Calculated properties

compound  system  functional  remark  result
methylated amorphous SiO2 (a model of SiOCH), with 2.8 Si-CH3 and 1.4 OH per nm², carrying the product of O-H* + Mo(cht)(CO)3 → O-Mo(CO)3(cht·H)*  reaction Mo(CO)3(cht·H)* + H2 → MoH(CO)3(cht·H)* + H* (with that H on an atom that held the fragment), 1.45 nm² supercell, gas pressure 10 Pa  transition-state theory on ωB97M-V//r2SCAN+rVV10  not checked against measurements; a higher saddle may lie on the way; one patch of a glass that a learned potential made; the precursor's own reaction is doubtful; the slab may have a lower form; with estimated vibrations  log10 of the forward rate constant from the adsorbed state (s⁻¹) at 250 °C -2.1
amorphous HfO₂ with 6.7 OH/nm²  reaction Hf(NMe2)4 → HfC8H24N4(H)* (in which the surface's O-H bond parts, with what it took from the surface in brackets; Hf(NMe2)4 = tetrakis(dimethylamido)hafnium) at a full inhibitor layer of CF3C2H4SH (bound by CF3C2H4SH + OH* → C3H4SF3* + H2O; 3.3 per nm²), 1.19 nm² supercell  HSE06-D3(BJ)//r2SCAN+rVV10  not checked against measurements; one patch of a glass that a learned potential made  reaction energy before product desorption, relative to the separated reactants -1.29 eV
bare Ru(0001)  reaction C2H5S* → C2H5* + S* at a full inhibitor layer of diethyl sulfide (bound by Et2S → C2H5S* + C2H5*; 2.5 per nm²), 1.57 nm² cell  transition-state theory on rev-vdW-DF2//r2SCAN+rVV10  r2SCAN+rVV10 missed its lab check on layers' densities and losses; the loss may only thin the layer; the product can fall back, so it assumes a further step that takes 1 s; the products may lie far above their lowest places; with estimated vibrations  log10 of the site-normalised net rate (s⁻¹) at 150 °C, parallel reactions not considered 4.9; log10 of the site-normalised net rate (s⁻¹) at 250 °C, parallel reactions not considered 3.9; log10 of the site-normalised net rate (s⁻¹) at 350 °C, parallel reactions not considered 3.2; log10 of the site-normalised net rate (s⁻¹) at 450 °C, parallel reactions not considered 2.8
amorphous Al₂O₃ with 7.2 OH/nm²  inhibitor layer of trimethoxy(phenyl)silane (bound by SiPh(OMe)3 + H* → SiC8H11O2* + CH4O), 1.11 nm² supercell  HSE06-D3(BJ)//r2SCAN+rVV10  r2SCAN+rVV10 missed its lab check on layers' densities and losses; one patch of a glass that a learned potential made; sensitive to the site; the full layer is bonded otherwise than a lone molecule; the slab has a lower form  θ_sat, until sites run out or further molecules gain over 0.7 eV less than the first 1.8 molecules per nm²
bare Mo(110)  reaction [O]* + MoO2Cl2 → Cl* + [O]MoO2Cl* at a full inhibitor layer of butanoic acid (bound by nPrCOOH → C4H7O* + O* + ½ H2; 3.9 per nm²), 1.54 nm² cell  rev-vdW-DF2//r2SCAN+rVV10  not checked against measurements; what leaves is a radical  reaction energy to the fully separated products, referenced to the separated reactants 3.25 eV
bare tungsten(110)  reaction [C8H17S]* + HfCp(NMe2)3 → NMe2* + [C8H17S]Hf(C5H5)(NMe2)2 (HfCp(NMe2)3 = (cyclopentadienyl)tris(dimethylamido)hafnium) at a full inhibitor layer of 1-octanethiol (bound by OctSH → C8H17S* + ½ H2; 6.1 per nm²), 1.48 nm² supercell, gas pressure 10 Pa  transition-state theory on r2SCAN+rVV10  not checked against measurements; an inhibitor lifts off the surface, over an unknown barrier; from a constrained structure, not a true saddle; the final products' energy is unknown; with estimated vibrations  log10 of the site-normalised net rate (s⁻¹) at 150 °C, parallel reactions not considered -120.5; log10 of the site-normalised net rate (s⁻¹) at 250 °C, parallel reactions not considered -98.8; log10 of the site-normalised net rate (s⁻¹) at 350 °C, parallel reactions not considered -84.1
clean (100) surface of TiN  bis(ethylcyclopentadienyl)ruthenium adsorbed on a full inhibitor layer of octylphosphonic acid (bound by OctPO3H2 → PC8H18O3* + ½ H2; 5.0 per nm²), 1.78 nm² supercell  transition-state theory on r2SCAN+rVV10  not checked against measurements; its electronic state is in doubt; with estimated vibrations  log10(k_des/s⁻¹) for molecular desorption at 150 °C 12.2
a-Si₃N₄ slab terminated by NH₂ (4.3 nm⁻²) and NH (4.3 nm⁻²)  reaction Ru(acac)2(CO)2 → Ru(acac)2(CO)* + CO (Ru(acac)2(CO)2 = bis(acetylacetonato)dicarbonylruthenium), 2.33 nm² supercell  r2SCAN+rVV10  one patch of a glass that a learned potential made; the saddle may be that of another motion; the slab has a lower form  net Bader charge of the reacting N atom at the TS -2.37 e; net Bader charge of the reacting Ru atom at the TS 1.37 e; net Bader charge of the reacting C atom at the TS 1.19 e